Calculated properties

| compound | symmetry | case | theory | remark | result |
|---|---|---|---|---|---|
| NF2 adsorbed on hydroxylated α-cristobalite SiO2(101) with 4.9 single Si–OH groups per nm² | - | coverage 0.61 per nm², intact | rev-vdW-DF2//r²SCAN+rVV10 | the same calculation in r2SCAN+rVV10 missed its lab check; at best metastable, as a reacted form is lower in r2SCAN+rVV10 | adsorption energy E_ads (negative = exothermic) -0.13 eV |
| H-terminated Si0.5Ge0.5(001)-(2×1) apart from the reaction site, pseudomorphically strained to Si (−2.0%) | - | reaction SiHCl3(g) → SiHCl2* + Cl* (dissociative adsorption) at the two atoms of one dimer (bare Ge and bare Ge), 2.36 nm² cell | transition-state theory on r²SCAN+rVV10 | this method missed its lab check on barriers; one random arrangement of the alloy | lg(k/s⁻¹), adsorbed state → TS, at 800 °C 9.5; lg(k/s⁻¹), adsorbed state → TS, at 1000 °C 9.9 |
| SiH3SiH2 adsorbed on Si-terminated CoSi2(111) precovered with 3.6 CO per nm² | - | 1.12 nm² cell | rev-vdW-DF2 | - | net charge of the adsorbed species by Bader analysis 0.08 e; Δφ on adsorption -0.14 eV; largest harmonic frequency of the adsorbed species 2164 cm⁻¹ |
| SiGe (F-43m) with Bi on 3.7% of the Si sites (8.7×10²⁰ cm⁻³) | - | ordered alloy, periodic array of neutral dopants, at the undoped r2SCAN lattice, no spin-orbit coupling | LAK on r²SCAN geometries | not checked against measurements | ratio of doped to pristine band group velocity at the Fermi level, with supercell folding corrected for 0.95; spectral weight of the unfolded band at the Fermi surface 92 %; contribution of bismuth orbitals to the band on the Fermi surface (FS) 5.1 %; projection of the pristine host band onto the atom the dopant replaces, at the Fermi surface 1.7 % |
| Nb adatom on free-standing DV-graphene with 4 rim C atoms exchanged for O | - | where it lands, in a periodic sheet of 70 atoms | r²SCAN+rVV10 | - | work function on the side with the atom 3.89 eV |
| gas-phase dissociation C3F8 → n-C3F7 + F | - | parent molecule: octafluoropropane | B2GP-PLYP-D3(BJ)//ωB97X-D3(BJ) | not checked against measurements | bond strength (BDE, 0 K) 5.18 eV |
| a free-standing (001) film of 6 cation layers cut from non-polar orthorhombic (Pbcn) ZrO2 | - | indexed on a 5.0 × 5.6 × 5.2 Å cell, with 1 H2O taken up on each face per 28 Å² cell | HSE06 on r²SCAN+rVV10 geometries | this method missed its lab check; the Pbcn crystal isn't quite a minimum; it may have no barrier to the lower form; sensitive to the arrangement of H; only metastable; the k-mesh can miss a band edge | ionisation potential from the bulk valence band maximum averaged over the two faces 7.42 eV |
| decomposition of surface-bound CH3CH2CH to surface-bound CH3CH2C and hydrogen adatom on Mo(110) | - | - | rev-vdW-DF2 | this method missed its lab check | activation barrier relative to the adsorbed reactant 0.18 eV |
| bare Rh(111) slab | - | surface Rh atom (bonded to 9 Rh, and to N of the adsorbate; 0.1 Å above the adsorbate-free surface's top heavy atom; one of 2 alike) beside intact adsorbed N2H4, coverage 1.01 per nm² | r²SCAN on r²SCAN+rVV10 geometries | - | Q_Bader of Rh (ground state) 0.08 e; final-state Bader charge of Rh, including the core-hole charge -0.04 e |
| gaseous Ir(EtCp)(CO)2 | - | 10 Pa in 100 Pa of N2 | unimolecular rate theory on CCSD(T)//PBE0-D3(BJ) | the same calculation in ωB97M-V missed its lab check on main-group rates; the fastest channel needs a change of spin, so may be far slower; a ground state's spin is unsure | lg(k_upper / s⁻¹) at 100 °C, one-step unimolecular decomposition, sum over channels -20.7; lg(k_upper / s⁻¹) at 200 °C, one-step unimolecular decomposition, sum over channels -12.3; lg(k_upper / s⁻¹) at 300 °C, one-step unimolecular decomposition, sum over channels -6.9; lg(k_upper / s⁻¹) at 400 °C, one-step unimolecular decomposition, sum over channels -3.1; temperature at which the maximum estimate of the total one-step unimolecular dissociation rate reaches 0.01 s⁻¹ 435 °C |
| bond scission in a free H3PO3 molecule to form HOPHO and OH | - | parent molecule: phosphonic acid | r²SCAN-D4//ωB97X-D3(BJ) | not checked against measurements | bond strength (BDE, 0 K) 4.81 eV |
| silicon | - | vanadium interstitial, charge 0, spin 5/2, about Td symmetry, nucleus: V with 10 Si at 2.49 to 2.73 Å, part of the defect and with the most spin | PBEsol on HSE06 geometries | not checked against measurements; the ground state is unsure | vanadium-51 quadrupolar coupling C_Q 0.00 MHz |
| gaseous SnCl4(AsH3) | - | - | PBE0-D3(BJ) | - | Sn-Cl bond distance, center to ligand 2.293 Å; Sn-As bond distance, center to ligand 3.695 Å; partial charge on the central Sn from IAO population analysis 1.29 e; q_Bader(Sn), central atom 2.07 e |
| iPrOH adsorbed on Ir(111), with a quarter layer of O in fcc hollows (2×2) | - | coverage 0.98 per nm², intact | rev-vdW-DF2 | - | shortest bond from adsorbate O to surface Ir 2.20 Å |
| wet chemical oxidation of the Si-Si bond in silicon (cluster model Si(SiH3)2(OH)-SiH3) by aqueous HO2⁻ | - | 1 further explicit water, etchant at 1 mol/L, multistep oxidation | r²SCAN-D4/SMD//B3LYP-D4 | this method missed its lab check; with so few waters the separated reactants lie too high, so the etchant seems too reactive | ΔG‡(25 °C, largest rise from reactants or any earlier minimum) 32.0 kJ mol⁻¹; common logarithm of the transition-state theory (TST) rate per bond per second in 1 molar etchant at 25 °C 7.2 |
| H2 adsorbed on a free monolayer of MoS2, with one top S in 16 missing | - | coverage 0.72 per nm², intact | r²SCAN+rVV10 | at best metastable, as a reacted form is lower in r2SCAN+rVV10 | nearest nonbonded approach of adsorbate H to surface S 3.19 Å; largest H-H bond length change upon adsorption 0.002 Å |
| T-phase (P42/nmc) Hf0.5Zr0.5O2 (110) film with 12 layers of metal ions and vacuum on both sides | - | indexed on a 3.6 × 3.6 × 5.2 Å cell, Hf and Zr in alternate planes, bare | one-shot HSE06 on r²SCAN+rVV10 orbitals and geometries | not checked against measurements | energy of the parent bulk crystal relative to the bulk monoclinic (P21/c) phase 125.9 meV per cation |
| reaction 2 Co(CO)3(NO)(g) + 9 AlH(CH3)2(g) → Co2Al9(s) + 2 HCN(g) + 8 CO(g) + 19/2 H2(g) + 14 CH3(g) | - | - | ωB97M-V with measured sublimation enthalpies and rev-vdW-DF2's formation energy of the solid | this method missed its lab check | 298 K reaction enthalpy 18.29 eV |
| C | Fd-3m | interstitial Mo, neutral | HSE06 (partly with r²SCAN force constants) + T-matrix and Boltzmann transport | the same calculation in r2SCAN missed its lab check; from a small supercell, whose images affect the defect strongly | lattice thermal conductivity κ_L (300 K, 1e17 defects/cm³) 2570 W m-1 K-1; lattice component of the thermal conductivity at 300 K with 1 × 10¹⁸ defects per cm³ 2310 W m-1 K-1; phonon contribution to the thermal conductivity at 300 K with 1 × 10¹⁹ defects per cm³ 1420 W m-1 K-1; κ_latt(300 K) at a defect concentration of 1×10²⁰ cm⁻³ 444 W m-1 K-1 |
| N–Re pair (neutral atoms, isolated) | - | lowest electronic state found | scalar-relativistic r²SCAN | - | highest occupied molecular orbital energy at a separation of 1.1 Å -3.88 eV; highest occupied molecular orbital energy at a separation of 1.2 Å -3.82 eV; highest occupied molecular orbital energy at a separation of 1.3 Å -5.40 eV; highest occupied molecular orbital energy at a separation of 1.4 Å -5.64 eV; highest occupied molecular orbital energy at a separation of 1.5 Å -5.83 eV |
| gas-phase reaction WEt5 → WHEt4 + C2H4 | - | - | PBE0-D3(BJ) | not checked against measurements; the saddle lies below the separated products | one-step enthalpic barrier at 298 K 97.3 kJ mol⁻¹; single-step entropy of the transition state relative to the reactants at 298 K and 1 bar -14 J/(mol K) |
| gas-phase reaction e + Ni(PH3) → Ni⁺ + PH3 + 2e | - | - | ωB97M-V//ωB97X-D3(BJ) | not checked against measurements; unsure, as CCSD(T) disagrees | thermochemical threshold at 0 K 8.26 eV |
| SiI3OCH3* → SiI2OCH3* + I* on the Si-terminated TaSi2(10-12) surface | - | - | RPBE//rev-vdW-DF2 | - | transition-state energy relative to the gas-phase reactant 0.74 eV |
| zinc-blende GaAs | F-43m | interstitial O | DFT (r2SCAN) | - | minimum O–As interatomic distance in charge state 0 1.79 Å; minimum O–Ga interatomic distance in charge state -2 2.06 Å |